compound & space group & method & energy of formation [eV per atom] \\
\hline
C1 I2 Y2 & R-3m, no. 166 & rVV10 & -1.2 \\
B1 Li1 Se2 & I-42d, no. 122 & RPA@r²SCAN & -0.7 \\
As1 Bi3 Se3 & P21/m, no. 11 & MACE-MPA-0+D3(BJ) (machine-learned potential) & -0.3 \\
Nb4 Pd1 Pt5 & Cmmm, no. 65 & r2SCAN meta-GGA & -0.6 \\